1. amorphous In-Ga-Zn-O (In:Ga:Zn = 3:1:1), O atom (bonded to 2 In and 2 Ga; 3.68 Å from the defect) at interstitial H (charge +1; as a hydroxyl; nearest metals Ga at 2.4 Å, In at 2.6 Å, In at 2.7 Å, Zn at 2.8 Å and In at 3.0 Å): LAK on r2SCAN geometries (remark: such values missed their lab check; a learned potential made the glass) ¹⁷O C_Q 2.60 MHz
2. gallium monophosphide (GaP), tin replacing phosphorus (SnP), M_tot = 2 μ_B at q = +1, M_tot = 1 μ_B at q = 0: DD-r2SCAN (remark: the spin is unsure) charge-state transition level (1+/0) referenced to the VBM 0.27 eV, charge-state transition level (1+/0) under the CBM 2.08 eV [observed: GaP (F-43m): defect level below the conduction band 69 meV (for Sn, donor); GaP (zincblende, F-43m): defect level below the conduction band 65 meV (for Sn, donor)]
3. amorphous indium zinc oxide with an atomic In:Zn ratio of 1:2, In atom (bonded to 5 O; 3.94 Å from the defect) at an O vacancy holding one H (charge -1; as H on metal; the missing O was bonded to 3 Zn; nearest metals Zn at 1.7 Å, Zn at 1.7 Å, Zn at 2.8 Å, Zn at 3.1 Å and In at 3.1 Å): HSE06 on r2SCAN geometries (remark: such values missed their lab check, which had only other elements; a learned potential made the glass; it may ionize in a larger cell; metals trap two of the electrons, and in HSE06 such forms are almost never as stable as charge +1; includes a lasting rearrangement of the glass) ¹¹⁵In quadrupolar coupling constant C_Q 341 MHz
4. Ta diffusion along the coincidence-site-lattice interface between Mo(110) and β-Si₃N₄(0001), surface cell ratio 15:2, misorientation 19.5°, ε1 = 3.6% and ε2 = 1.5% in Si₃N₄: DFT-PBEsol (remark: the same calculation in r2SCAN missed its lab check; an idealized interface) activation energy for migration of the Ta–vacancy pair on Mo sites along [-111] 3.06 eV, activation energy for migration of the Ta–vacancy pair on Mo sites along [1-12] 3.06 eV, Em of the Ta interstitial/interstitialcy along [-111] 4.80 eV, Em of the Ta interstitial/interstitialcy along [1-12] 4.60 eV